Calculated properties

* Sc3As2S (Immm, no. 71): phonons alone in r2SCAN, at 300 K mean free path of electrons at 300 K in r2SCAN 11.6 nm
* NiAl9 (P4/mmm): phonons alone in r2SCAN, at 300 K mean free path of electrons at 300 K in r2SCAN 16.2 nm
* BeZr3B5 (P-62m, no. 189): phonons alone in r2SCAN, at 300 K mean free path of electrons at 300 K in r2SCAN 18.4 nm
* InAu3Ag3 (Cm, no. 8): phonons alone in r2SCAN, at 300 K mean free path of electrons at 300 K in r2SCAN 18.3 nm
* Ta4Be2C5 (P-3m1): phonons alone in r2SCAN, at 300 K mean free path of electrons at 300 K in r2SCAN 4.4 nm
* BiHf (P4/nmm, no. 129): phonons alone in r2SCAN, at 300 K mean free path of electrons at 300 K in r2SCAN 6.1 nm
* CdOs5Ti6 (P4/mmm, no. 123): phonons alone in r2SCAN, at 300 K mean free path of electrons at 300 K in r2SCAN 21.9 nm
* Lu2Sc6MgIr9 (R-3): phonons alone in r2SCAN, at 300 K mean free path of electrons at 300 K in r2SCAN 80.2 nm
* Rh4Li3As (R-3m, no. 166): phonons alone in r2SCAN, at 300 K mean free path of electrons at 300 K in r2SCAN 6.7 nm
* AlZn4Sc2Li (P4/mmm, no. 123): phonons alone in r2SCAN, at 300 K mean free path of electrons at 300 K in r2SCAN 9.9 nm
* Zr2HfO (Pnna, no. 52): phonons alone in r2SCAN, at 300 K mean free path of electrons at 300 K in r2SCAN 4.7 nm
* Ti6CN5 (C2/m, no. 12): phonons alone in r2SCAN, at 300 K mean free path of electrons at 300 K in r2SCAN 5.3 nm
* Ga2ZnHf (I4/mmm, no. 139): phonons alone in r2SCAN, at 300 K mean free path of electrons at 300 K in r2SCAN 9.5 nm
* PdNi3Si4 (P2_1/m, no. 11): phonons alone in r2SCAN, at 300 K mean free path of electrons at 300 K in r2SCAN 10.1 nm
* Ni2BeSi2 (P-3m1): phonons alone in r2SCAN, at 300 K mean free path of electrons at 300 K in r2SCAN 20.9 nm
* ZnPdAs (F-43m, no. 216): phonons alone in r2SCAN, at 300 K mean free path of electrons at 300 K in r2SCAN 2.6 nm
* Ac3AsSe2 (Immm, no. 71): phonons alone in r2SCAN, at 300 K mean free path of electrons at 300 K in r2SCAN 9.4 nm
* NiV3B5 (Cmcm, no. 63): phonons alone in r2SCAN, at 300 K mean free path of electrons at 300 K in r2SCAN 6.7 nm
* MnP-type PdSi: phonons alone in r2SCAN, at 300 K mean free path of electrons at 300 K in r2SCAN 9.6 nm
* NbTiB4 (Cmcm, no. 63): phonons alone in r2SCAN, at 300 K mean free path of electrons at 300 K in r2SCAN 16.1 nm
* TiHfB4 (P6/mmm, no. 191): phonons alone in r2SCAN, at 300 K mean free path of electrons at 300 K in r2SCAN 37.3 nm
* BeNbB (P6_3/mmc, no. 194): phonons alone in r2SCAN, at 300 K mean free path of electrons at 300 K in r2SCAN 31.3 nm
* Cu4Mg2PmGe4 (I4/mmm, no. 139): phonons alone in r2SCAN, at 300 K mean free path of electrons at 300 K in r2SCAN 12.4 nm
* Sn2NiLa (Cmcm, no. 63): phonons alone in r2SCAN, at 300 K mean free path of electrons at 300 K in r2SCAN 7.4 nm